DFT results

When polar orthorhombic Pca2₁ Hf0.5Zr0.5O2 with an O vacancy at the 180° domain wall on (010) (with the tetragonal pattern reversed and the polar layers in register, which is locally Pbca, cations ordered in planes that alternate along c, charge 0, defect at (0.25, 0.75, 0.25) of the non-polar parent's cell, 3-fold O site, one defect per 53 Å² of wall) is calculated with r2SCAN on r2SCAN+rVV10 geometries (remark: not checked against measurements), the binding energy to the wall (positive if they attract) is 0.013 eV and the size of its energy difference between the two domains is 0.001 eV.